[r2SCAN meta-GGA] orthorhombic La2 Ni2 Y1 (#65): reflectance at 450 nm = 59 %, reflectance at 550 nm = 58 %, reflectance at 633 nm = 59 %, reflectance at 650 nm = 60 %